| crystal | space group | system | method | remark | result |
|---|---|---|---|---|---|
| monoclinic zirconium oxide | P21/c, monoclinic | lanthanum-hafnium pair (LaZr–HfZr), charge 0, spin 1/2, about C1 symmetry, nucleus: Zr with 7 O at 2.03 to 2.33 Å, 3.9 Å from the atom with the most spin | PBEsol on HSE06 geometries | a lower, rearranged state exists | quadrupole coupling eQVzz/h of ⁹¹Zr 21.6 MHz; net spin on the atom (in its Voronoi cell) 0.005 electrons |
| HfZrO4 | Pc | W on Hf's site next to Y on Hf's site, polar orthorhombic phase, Hf and Zr in alternate (001) planes, charge -1, spin 1, about C1 symmetry, nucleus: Zr with 7 O at 2.04 to 2.31 Å, 3.43 Å from the atom with the most spin | DD-PBE0 on HSE06 geometries | not checked against measurements | quadrupole coupling eQVzz/h of ⁹¹Zr -19.5 MHz |